First-principles data

crystal & symmetry & case & theory & lattice thermal conductivity along the c axis at 300 K (BTE, r2SCAN) [W/m·K] \\
\hline
beryllium tungstate & I4$_{1}$/amd & temperature: 300 & r2SCAN meta-GGA & 20.06 \\
Cu$_{3}$Au$_{3}$Ta$_{2}$Te$_{8}$ & R3m & temperature: 300 & r2SCAN meta-GGA & 1.84 \\